Computed values

DFT-r2SCAN gives trigonal In4 S9 Sb2 in P-3c1, no. 165 a magnetization M of 0.00 μ_B/atom.
HSE06 with independent particles gives corundum-type indium(III) oxide in R-3c, no. 167 (wavelength: 320) a HSE06 absorption coefficient at 320 nm of 7.70 per μm, an independent-particle optical dielectric constant from the HSE06 band structure of 3.85 and an Abbe number from the HSE06 band structure of 22.2. Measurements on In2O3 (Ia-3) find an electronic permittivity of 4.5.
linear response in r²SCAN predicts that rhombohedral Mg1 O1 Sc2 in R-3m, no. 166 has an electron-phonon coupling constant λ of 0.42.
DFT-HSE06 predicts that tetragonal Ag3 Te2 in P-42_1m, no. 113 has a calculated band gap of 0.00 eV.
r²SCAN+rVV10 predicts that tetragonal Ba4 O10 Zr3 in I4/mmm, no. 139 has a shear modulus of 78 GPa and a Young's modulus E of 199 GPa.
DFT-r2SCAN gives orthorhombic tantalum(V) nitride a maximum directional lattice thermal conductivity at 300 K from the Boltzmann transport equation with r2SCAN of 16.57 W/mK.
DFT-r2SCAN predicts that a (02-21)-oriented surface of rhombohedral F6 Mo1 Y1 in R-3, no. 148 (remark: may be polar) has a surface energy γ of 0.87 J/m^2.
DFT-r2SCAN predicts that Na3Sr3Cd in Imm2 has a formation energy per atom of -0.03 eV per atom.
an independent-particle absorption spectrum (r²SCAN+rVV10, shifted to HSE06's gap) predicts that stannite Cu2ZnSiTe4 in I-42m, no. 121 has a calculated optical absorption edge minus bandgap of 0.19 eV, a Δn at 589 nm of 0.510 and a n at 589 nm of 3.53.
r²SCAN+rVV10 gives monoclinic As4 Cd1 In4 Se1 in Cm, no. 8 a K0 of 58 GPa.
DFT-r2SCAN gives cubic Al8 As7 Bi1 in F-43m, no. 216 a formation energy per atom of -0.51 eV per atom.
DFT-r2SCAN predicts that a (013)-oriented surface of orthorhombic Au1 F1 Hg1 Se1 in Pmma, no. 51 (remark: perhaps lowered by a distortion) has a surface energy γ of 0.13 J/m^2.
r²SCAN+rVV10 gives a (101)-oriented surface of monoclinic dinitrogen tetroxide a surface energy γ of 0.14 J/m^2.
Boltzmann equation in r²SCAN+rVV10 predicts that Ge4SeS3 in P-1 has a proportion of κL due to wave-like phonon tunnelling at 300 K (Boltzmann equation, r2SCAN) of 4.17 %, a κph anisotropy ratio (max/min, 300 K, r2SCAN-BTE) of 5.81, a lattice thermal conductivity along the least conductive direction at 300 K (BTE, r2SCAN) of 1.30 W/mK, a r2SCAN BTE mode-averaged phonon linewidth normalized by frequency at 300 K of 1.22 % and an average lattice thermal conductivity at 300 K from the Boltzmann transport equation with r2SCAN of 4.06 W/mK.
DFT-r2SCAN predicts that monoclinic B1 Cu1 S1 Se1 in Cc, no. 9 has an optical dielectric constant calculated with r2SCAN of 8.36.
Slack's formula on r²SCAN+rVV10's elastic constants gives tetragonal Cd4 Mg1 Se5 in I-4, no. 82 a κL (Slack, 300 K) of 0.7 W/mK.
phonons alone in PBEsol, with the spins held in order, at 300 K gives orthorhombic triiron boride in Cmcm, no. 63 a phonon-limited electron mean free path at 300 K of 3.6 nm and an electron-phonon resistivity ρe-ph at T = 300 K of 45.98 micro-ohm cm.
Boltzmann equation in r²SCAN predicts that wurtzite CdS in P63mc has a proportion of κL due to wave-like phonon tunnelling at 300 K (Boltzmann equation, r2SCAN) of 0.30 %, a κph anisotropy ratio (max/min, 300 K, r2SCAN-BTE) of 1.11, a lattice thermal conductivity along the least conductive direction at 300 K (BTE, r2SCAN) of 12.73 W/mK, a r2SCAN BTE mode-averaged phonon linewidth normalized by frequency at 300 K of 0.78 % and an isotropic average of the lattice thermal conductivity at 300 K at the r2SCAN level of 13.2 W/mK. Measurements on CdS (P63mc) find a thermal conductivity of 20 W/(m K) (300 K, approximate).
DFT-r2SCAN gives orthorhombic B4 Mn1 W3 in Pmm2, no. 25 a maximum on-site magnetic moment of 2.52 Bohr magnetons, a Js of 0.39 T, a modulus of the electron spin polarization P(EF) of 10 % and an energetic preference for ferromagnetism over the lowest-lying alternative ordering of 7 meV per magnetic atom.
DFT-r2SCAN predicts that rhombohedral Al1 O6 Sc3 in R-3, no. 148 has a maximum directional lattice thermal conductivity at 300 K from the Boltzmann transport equation with r2SCAN of 17.97 W/mK.
DFT-r2SCAN gives tetragonal Ag2 Au1 In1 in I4/mmm, no. 139 a magnetization M of 0.00 μ_B/atom.
DFT-HSE06 gives garnet-type La3Sc2Ga3O12 a calculated smallest valence-to-conduction band separation at the same k-point of 5.02 eV and a calculated Eg^SOC of 4.99 eV.
DFT-HSE06 gives SNAS (Sr3Al3NbSi2O14) an average volume per atom of 12.8 Å³ per atom.
r²SCAN+D4 predicts that trigonal Ag7 Pt5 in P-3m1, no. 164 has an ωp,mid/ωp,max (principal values) of 1 and a planar-surface αs of 29 %.